First-principles data

Calculations on Cu_Si in diamond cubic Si (charge +1, spin 1, about C3v symmetry, nucleus: Si with 4 Si at 2.35 to 2.39 Å, 3.87 Å from the atom with the most spin, mean of 3 alike) with HSE06 hybrid DFT (remark: the ground state is unsure; the isotropic part lacks core polarization) yield a ²⁹Si A-tensor principal component of least magnitude of -1.68 MHz, a middle principal silicon-29 HFC value by magnitude of -2.10 MHz and a silicon-29 hyperfine interaction along the principal axis of strongest coupling of -5.86 MHz.